First-principles data

| crystal | space group | system | functional | remark | result | observed |
|---|---|---|---|---|---|---|
| monoclinic intermetallic VAu4 | C2/m | ε_biax = +3% in the (100) plane | r2SCAN | - | lattice constant b 4.111 Å; density 16.06 g/cm³ | - |
| Cr3Fe | Pm-3n | - | HSEsol | doubtful | lowest optical phonon at the zone centre (negative if imaginary) -59.41 cm⁻¹ | - |
| CaTiH6 | R-3m | - | PBEsol | doubtful: it relaxed to a cell whose proportions differ from the given one's by over 8% | lowest optical phonon at the zone centre (negative if imaginary) -888.0 cm⁻¹ | - |
| orthorhombic Ge1 Pb2 Te3 | Immm | - | r2SCAN | doubtful | hole mass (harmonic mean over directions) 0.100 m_e | - |
| cubic strontium hafnium platinum oxide Sr2HfPtO6 | Fm-3m | 10 GPa | DD-r2SCANH | - | calculated band gap 4.29 eV | - |
| rhombohedral calcium iron ruthenium oxide Ca3FeRuO8 | R3m | - | PET-OMat-S (machine-learned potential) | - | lowest optical phonon at the zone centre (negative if imaginary) -164.9 cm⁻¹ | - |
| cubic intermetallic ZrPdAuIn | F-43m | ε_biax = +2% in the (111) plane | HSE06 | - | calculated band gap 0.00 eV | - |
| triclinic Lu1 P4 Sc5 Se4 | P-1 | - | r2SCAN | - | formation energy -1.58 eV/atom | - |
| monoclinic As1 F1 O1 | Cc | - | HSE06+D3 | - | volume 17.4 Å³/atom | - |
| GeGaBiSe | P3m1 | - | revPBE0 | - | calculated band gap 1.15 eV | - |
| tetragonal copper aluminum germanide Cu6AlGe | P4/mmm | - | PBEsol | - | density of states within about 0.2 eV of the Fermi level 0.295 states/eV per atom; shear modulus (Hill average) 56.07 GPa; Young's modulus (Hill average) 149.7 GPa; elastic constant C11 190.1 GPa; elastic constant C12 133.8 GPa; elastic constant C13 130.0 GPa | - |
| TeAsI | P3m1 | - | evGW0@r2SCAN | - | calculated smallest direct gap 1.734 eV | - |
| Cr5Ge3C | P63/mcm | -3.6% uniaxial strain along [0001], other dimensions held | r2SCAN | - | calculated band gap 0.00 eV | - |
| cubic intermetallic RuPtAgAl | F-43m | - | r2SCAN-L | - | net magnetic moment 0.22 μB/atom | - |
| MoCu3Al6 | P3m1 | - | SevenNet-0 (machine-learned potential) | - | bulk modulus 98 GPa | - |
| monoclinic bismuth diselenide | C2/m | +1.5% (001) biaxial strain, out-of-plane dimension fixed | LDA | - | calculated band gap 0.58 eV | - |
| tetragonal indium palladium telluride InPd6Te | P4/mmm | - | PBEsol | - | calculated band gap 0.00 eV | - |
| orthorhombic barium magnesium oxide BaMg2O3 | Immm | - | PBEsol | - | mean electron effective mass 0.54 m_e | - |
| tetragonal Ge1 Te1 Tl2 | I-42d | - | r2SCAN | - | volume 35.3 Å³/atom | - |
| orthorhombic ordered InP0.4Sb0.6 | Immm | shear strain of +2.25% between the [100] and [001] directions | r2SCAN | - | mean distance to the nearest neighbour 2.822 Å; shortest distance from P to its first shell of neighbours 2.663 Å; longest distance from P to its first shell of neighbours 2.927 Å | - |
| D022 zirconium trialuminide | - | - | HSEsol | - | calculated band gap 0.00 eV | ZrAl3 (tetragonal, I4/mmm): band gap 0 eV (a metal, no gap) |
| tetragonal silver neptunium oxide Ag4NpO5 | I4/m | - | SevenNet-0 (machine-learned potential) | - | shear modulus (Hill average) 13.88 GPa; Young's modulus (Hill average) 38.61 GPa; elastic constant C11 54.76 GPa; elastic constant C12 43.93 GPa; elastic constant C13 65.30 GPa; elastic constant C33 178.6 GPa | - |
| WZnSi2 | I-4m2 | on the lattice of WZnAl2 | PBEsol | - | mean distance to the nearest neighbour 2.613 Å; mean distance from the Si site to its 12 nearest neighbours 2.742 Å | - |
| monoclinic Bi3 Sb1 Se2 Te4 | Pm | ε_biax = +2% in the (010) plane | HSE06+D3 | - | lattice constant a 7.536 Å; lattice constant b 4.230 Å; lattice constant c 10.71 Å; density 7.092 g/cm³; mean distance to the nearest neighbour 2.992 Å; shortest distance from Se to its first shell of neighbours 3.013 Å | - |
| ZrFeCo4 | F-43m | - | PBEsol | - | formation energy -0.18 eV/atom | - |
| monoclinic Al4 O8 Si1 | C2/m | - | HSE06 | - | calculated smallest direct gap 6.697 eV | Al4 O8 Si1 (mullite, Pbam): band gap 7.7 eV (single crystal, 2:1-mullite) |
| Mg2ZnO3 | I4/mmm | - | PBEsol | - | lowest optical phonon at the zone centre (negative if imaginary) 159.8 cm⁻¹; mean electronic relative permittivity 3.840; long-wavelength refractive index (mean over directions) 1.960; birefringence (extraordinary less ordinary index) -0.027 | - |
| monoclinic copper zinc silicon sulfide | Pc | ε_biax = -1.5% in the (001) plane | r2SCAN | - | mean electron effective mass 0.27 m_e | - |
| orthorhombic intermetallic TaMoIrRh | Pmmm | - | PET-OMat-S (machine-learned potential) | without LO-TO splitting | highest zone-center phonon frequency 210 cm-1 | - |
| tetragonal zirconium nickel gold silicide ZrNiAuSi2 | I-4m2 | - | PBEsol | without LO-TO splitting | highest zone-center phonon frequency 536 cm-1 | - |
| tetragonal calcium cobalt platinum silicide CaCoPtSi2 | I-4m2 | - | PBEsol+DMFT | - | largest lasting moment of a d shell in the paramagnet 0.413 μB; largest instantaneous moment of a d shell 1.408 μB; mass enhancement of the quasiparticles 1.537 | - |
| rutile VO2 | P42/mnm | -2.25% uniaxial strain along [110] | r2SCAN | - | mean transverse strain 0.360 % | - |